[r²SCAN + spin-orbit coupling] hexagonal Na2OsO4 (space group #189), positive charge carriers (holes) (remark: The undoped crystal's own electrons and holes change the coefficient by 10 μV/K or more up to 10¹⁹ per cm³ at 600 K and up to 10²⁰ at 900 K, and the second set's often at heavier doping and lower temperature too. Those values hang on the gap, and on giving electrons and holes the same relaxation time. r2SCAN usually makes a gap too narrow. HSE06 gives these bands a gap of 1.79 eV): thermopower S with 1e+18 carriers/cm³ at 600 K = 520 uV/K, thermopower S with 1e+19 carriers/cm³ at 600 K = 523 uV/K, thermopower S with 1e+20 carriers/cm³ at 600 K = 400 uV/K, thermopower S with 1e+21 carriers/cm³ at 600 K = 205 uV/K
[r²SCAN + spin-orbit coupling] alpha-MgSO4, positive charge carriers (holes): thermopower S with 1e+18 carriers/cm³ at 600 K = 781 uV/K, thermopower S with 1e+19 carriers/cm³ at 600 K = 582 uV/K, thermopower S with 1e+20 carriers/cm³ at 600 K = 385 uV/K, thermopower S with 1e+21 carriers/cm³ at 600 K = 195 uV/K